Simulation summary

gas-phase reaction Hf(CH3O)3Cp + SiH3OH → Hf(OSiH3)(CH3O)3 + CpH, second reactant: a molecular model of a lone silanol, in its smallest model; surface modeled: silica by ωB97X-D3(BJ) -> d(Hf-C) for the reacting bond of reactant 1 2.51 Å, Hf-C Mayer BO (reacting bond, reactant 1) 1.56, Hirshfeld atomic charge on hafnium in reactant 1 0.73 e, reacting H-O bond distance in reactant 2 0.96 Å, MBO of the reacting H–O bond in reactant 2 0.94
ZnInGaO4 (R3m), interstitial Si by DFT-r2SCAN (remark: the guest may have taken a host atom's site; this charge state isn't settled) -> Bader charge of the Si atom in charge state +4 3.30 e, Bader charge of the Si atom in charge state +3 3.30 e
a-SiO$_2$ with a free-OH surface coverage of 1.4 groups/nm², etch step (*O)3Si(OH) + HF(g) + HF(g) → (*O)3SiF + HF(g) + H2O(g) (HF replacing OH, with a second HF as the proton's relay), at the Si that starts bonded to O at 1.62, O at 1.63, O at 1.65 and O at 1.66 Å, whose 1.62 Å bond breaks, 1.45 nm² cell by transition-state theory on HSE06-D3(BJ)//r2SCAN+rVV10 with a ωB97M-V cluster correction (remark: r2SCAN+rVV10 missed its lab check on barriers; a higher saddle may lie on the way; one patch of a glass that a learned potential made; one site of one small amorphous model; the surface is metastable, as it has a lower form) -> log10 of the forward rate constant (s⁻¹) at 25 °C, starting from the adsorbed reactant -4.5, log10 of the forward rate constant (s⁻¹) at 250 °C, starting from the adsorbed reactant 3.4, log10 of the forward rate constant (s⁻¹) at 600 °C, starting from the adsorbed reactant 7.7
rock salt-type GaN:Mg,Ti (16.7% Mg, 16.7% Ti, relative to all cations), stress-free, one quasi-random Ga32Mg8Ti8N48 cell by r2SCAN+rVV10 -> effective coordination number of Ga 5.9, mean bond length around Ga 2.109 Å, effective coordination number of Ti 5.7, mean bond length around Ti 2.071 Å, effective coordination number of Mg 6.0, mean bond length around Mg 2.169 Å
Mo (Im-3m), Ti-C pair (Ti on Mo's site and interstitial C), 108-site supercell, 1.93 Å apart, sharing 4 host neighbours, C beside 5 Mo by RPBE on rescaled r2SCAN geometries (remark: not checked against measurements; the interaction reaches far, so further shells and periodic images may matter) -> binding energy (positive for attraction) 0.222 eV
hydroxylated monoclinic HfO2(-111), with 2.3 terminal OH and 2.3 bridging OH per nm², reaction O-H* + SiMe3(NMe2) → O-SiMe3* + HNMe2 (SiMe3(NMe2) = (dimethylamino)trimethylsilane), 1.31 nm² cell by rev-vdW-DF2//r2SCAN+rVV10 (remark: r2SCAN+rVV10 missed its lab check on barriers; the adsorbed and transition states count from slightly different forms of the surface; the reference surface relaxed to a lower form) -> ΔE‡ (from the adsorbed state) 0.79 eV
C adatom on W(110) by r2SCAN+rVV10 -> closest W separation at the energetically most favourable adsorption site 1.99 Å, adsorption height at the most stable site, measured from the clean surface's topmost atom 0.44 Å, net atomic charge from Bader analysis at the most stable site -1.54 e, absolute Hirshfeld spin moment of the adatom at its most stable site 0.00 Bohr magnetons
amorphous phase of In-Ga-Zn-O with 4:2:3 cation stoichiometry, Zn atom (bonded to 4 O; 2.54 Å from the defect) at interstitial H (charge -1; as a hydroxyl; nearest metals In at 2.3 Å, Zn at 2.5 Å, In at 2.6 Å, Zn at 2.8 Å and In at 2.9 Å) by HSE06 on r2SCAN geometries (remark: such values missed their lab check; a learned potential made the glass; metals trap two of the electrons, and in HSE06 such forms are almost never as stable as charge +1; includes a lasting rearrangement of the glass) -> ⁶⁷Zn NMR quadrupolar coupling parameter C_Q 14.5 MHz
wurtzite-type Al$_{0.67}$Sc$_{0.33}$N with yttrium substituted on 8.33% of the cation sites, stress-free, one quasi-random Al28Sc16Y4N48 cell by r2SCAN+rVV10 -> mean Z* of N normal to the c axis -2.83 e, mean Z*$_{33}$ of N (3 ∥ c) -2.97 e
the reaction SiI2N(C(CH3)(NCH(CH3)2))(CH(CH3)2)* → SiIN(C(CH3)(NCH(CH3)2))(CH(CH3)2)* + I* on Ni/Si-terminated NiSi(111) by harmonic transition-state theory on r2SCAN+rVV10//rev-vdW-DF2 (remark: the same calculation in rev-vdW-DF2 missed its lab check on barriers; the surface itself rearranges; the saddle has no imaginary mode on a rigid slab; close to its periodic image, so may depend on the cell's size) -> lg(k$_{rev}$/s⁻¹) at 300 °C, site-normalised, unit coverages 4.4
reaction RhCp(CO)2* → Rh(cyclo[CCHCHCHCH])(CO)2* + H* on Rh(111) precovered with 5.7 NH per nm², 1.57 nm² cell by r2SCAN+rVV10//rev-vdW-DF2 (remark: the same calculation in rev-vdW-DF2 missed its lab check on clean surfaces' barriers; the slab's lower magnetic state isn't used) -> forward activation barrier from the adsorbed reactant 1.23 eV, transition-state energy referenced to the vapor-phase reactant -1.70 eV, ΔΔE_TS (covered − clean, each vs. gas phase) 1.50 eV
Pd_Ti defect 1.8 Å beneath the Si-terminated (111) surface of C54-TiSi$_2$, axes a < b < c by BEEF-vdW on rescaled rev-vdW-DF2 geometries (remark: the same calculation in rev-vdW-DF2 missed its lab check on pure metals; the clean surface is partly reconstructed) -> substitution energy of Pd for Ti relative to bulk Pd and bulk Ti 1.29 eV, segregation energy E$_{seg}$ with respect to the same type of site at a depth of 4.7 Å (negative if this site is favoured) -0.40 eV